According to transition-state theory on optB88-vdW//r²SCAN+rVV10 (no better than guessing on published processes), the initial uptake of HfCl4 after the inhibitor p-toluidine (100 Pa; a layer with a one-molecule gap in each cell wherever it stays) on bare W(110) versus amorphous Si3N4 with 4.3 NH2 and 4.3 NH per nm² (precursor at 10 Pa) (remark: r2SCAN+rVV10 missed its lab check on sticking probabilities; first steps on ideal surfaces, not a film's selectivity; one patch of a glass that a learned potential made; the slab has a lower form; this approach missed its lab check on selectivity; uptake on Si3N4 may be too high; uptake on W(110) may be too high) has a log10 uptake rate on W(110) minus log10 uptake rate on Si3N4 at 150 °C of 0.0, a log10 uptake rate on W(110) minus log10 uptake rate on Si3N4 at 250 °C of 0.0 and a log10 uptake rate on W(110) minus log10 uptake rate on Si3N4 at 350 °C of 0.0.